Task: estimate the RPBE//rev-vdW-DF2 result for MoF5* → MoF4* + F* on Mo(110) precovered with 23.2 B/nm² (in-plane cell area 1.12 nm²) (remark: an adsorbed state may be short-lived; a ligand has nearly left the adsorbed molecule; the saddle has no imaginary mode on a rigid slab).
Answer: Ea of the reverse step, with the products adsorbed apart as the reference 1.42 eV

Q: What does r2SCAN+rVV10//rev-vdW-DF2 give for the cleavage of SiH* to H* + Si* on Ru(0001) with a preadsorbed F adlayer of areal density 11.8 nm⁻² (in-plane cell area 1.02 nm²) (remark: the same calculation in rev-vdW-DF2 missed its lab check on clean surfaces' barriers; only an estimate, as no saddle converged)?
A: The Ea of the reverse step, with the products adsorbed apart as the reference is 0.09 eV and the coverage-induced shift of the transition-state energy from its clean-surface value, both relative to the gas phase is 2.04 eV.

Task: estimate the RPBE//rev-vdW-DF2 result for the reaction MoO2Br2* + Si* → MoO2Br* + SiBr* on Si-terminated tetragonal MoSi2(112) precovered with 12.1 O per nm² (1.24 nm² cell) (remark: the surface itself rearranges; the layer has a lower arrangement that the search missed; the barrier may be too high, as the path starts above the reactants' lowest state; the saddle has no imaginary mode on a rigid slab; the layer rearranges into a higher form than its reference, and a lower one may exist; may include a further rebuilding of the surface).
Answer: Ea of the reverse step, with the products adsorbed apart as the reference 3.32 eV

Q: What does optB88-vdW//rev-vdW-DF2 give for the cleavage of BH* to B* + H* on Rh(111) with a preadsorbed F adlayer of areal density 13.9 nm⁻² (in-plane cell area 1.01 nm²) (remark: the same calculation in rev-vdW-DF2 missed its lab check on clean surfaces' barriers; an adsorbed atom has sunk below the surface; only an estimate, as no saddle converged)?
A: The Ea of the reverse step, with the products adsorbed apart as the reference is 0.44 eV.